4H-SiC in P6₃mc, Ag substitutional on Si (Ag_{Si}), 4H polytype, 1×10²⁰ cm⁻³ neutral defects on hexagonal Si sites, 3 unpaired electrons each
functional: HSE06 (partly with r²SCAN force constants) + T-matrix and Boltzmann transport
remark: the same calculation in r2SCAN missed its lab check; leaves out scattering by the defect's spin or reorientation; from a small supercell, whose images affect the defect strongly
average phonon-defect scattering rate at 2 THz: 1.6 ns⁻¹
average phonon-defect scattering rate at 3 THz: 36 ns⁻¹
average phonon-defect scattering rate at 4 THz: 630 ns⁻¹
average phonon-defect scattering rate at 6 THz: 53 ns⁻¹
average phonon-defect scattering rate at 8 THz: 74 ns⁻¹
average phonon-defect scattering rate at 12 THz: 100 ns⁻¹